Q: What does r²SCAN give for hexagonal Ti4SnC2S (No. 187)?
A: The shear modulus is 111 GPa, the Young's modulus is 271 GPa, the Poisson ratio is 0.22, the density is 5.56 g/cm³, the hydrostatic bulk modulus is 160 GPa and the universal anisotropy index is 0.03.

Q: What does r2SCAN+rVV10 give for monoclinic lead palladium bromide (PbPdBr6) (No. 15)?
A: The electron mass (along b) is 1.2 m_e, the electron mass (at 10° from the normal to the ab plane) is 1.3 m_e and the electron mass (at 10° from a) is 3.4 m_e.

Task: estimate the r²SCAN result for trigonal intermetallic Mg3Cu2 (No. 164).
Answer: permittivity at 633 nm (ε1) -14 and permittivity at 633 nm (ε2) 14

Task: estimate the r²SCAN result for Ti3Ta2Mo (P-1).
Answer: formation energy 0.00 eV/atom

Q: What does r²SCAN give for hexagonal intermetallic ScMgIr (No. 189)?
A: The interband ε2 (3 eV) is 16 and the interband ε2 (5 eV) is 6.7.

Task: estimate the r²SCAN result for hexagonal intermetallic Hf6ZrTi2 (No. 191).
Answer: field gradient Vzz (Zr) -3.23 ×10²¹ V/m², field gradient's asymmetry (Zr) 0.00, quadrupole coupling size (Zr) 13.8 MHz, highest NQR line (Zr) 4.13 MHz, field gradient Vzz (Ti) 0.19 ×10²¹ V/m² and field gradient's asymmetry (Ti) 0.00

Task: estimate the r2SCAN+rVV10 result for rhombohedral intermetallic Sn4Bi3 (No. 166).
Answer: states at Fermi level with spin-orbit coupling 0.45 per eV per atom

Task: estimate the r²SCAN result for orthorhombic yttrium gold silicide (Y4Au3Si) (No. 25).
Answer: states at Fermi level with spin-orbit coupling 0.57 per eV per atom

Q: What does r²SCAN give for rhombohedral yttrium indium sulfide (YInS3) (No. 148)?
A: The electron mass (in the ab plane) is 0.60 m_e and the electron mass (along c) is 10 m_e.

Task: estimate the r²SCAN result for tetragonal lanthanum tin oxide (La10Sn4O3) (No. 139).
Answer: resistivity times mean free path along worst axis 48.4 ×10⁻¹⁶ Ω m²

Q: What does r2SCAN shifted to the HSE06 gap give for RaLu2F8 (C2/m)?
A: The refractive index at long wavelengths is 1.57, the electronic permittivity is 2.47, the refractive index at 589 nm is 1.58, the birefringence at long wavelengths is 0.012, the birefringence at 589 nm is 0.013 and the Abbe number is 110.

Q: What does r²SCAN give for orthorhombic intermetallic Ti2V2Ga3 (No. 65)?
A: The mean interband ε2 from 800 to 2500 nm is 35.

Q: What does r²SCAN give for monoclinic lithium lead oxide (Li2PbO3) (No. 15)?
A: The electron effective mass is 0.38 m_e.

Task: estimate the r²SCAN result for cubic intermetallic Mn2FeCo (No. 216).
Answer: reflectance (450 nm) 56 %, reflectance (550 nm) 54 %, reflectance (633 nm) 52 % and reflectance (650 nm) 52 %

Q: What does r2SCAN+rVV10 give for Cs2RbSn2I7 (I4/mmm)?
A: The quadrupole coupling size (Rb) is 1.55 MHz, the highest NQR line (Rb) is 0.775 MHz, the field gradient Vzz (Sn) is -0.68 ×10²¹ V/m² and the field gradient's asymmetry (Sn) is 0.00.

Q: What does HSE give for tetragonal francium sodium niobium selenide (FrNa2NbSe4) (No. 121)?
A: The calculated band gap is 2.56 eV.